DFT results

formula; space group; system; theory; result
cesium lutetium oxide CsLuO2; I-42d, No. 122; (1 0 0)-oriented surface; DFT (r2SCAN); surface energy 1.0 J/m²
NbPtAl; Cmcm; -; DFT (r2SCAN); formation energy -0.8 eV per atom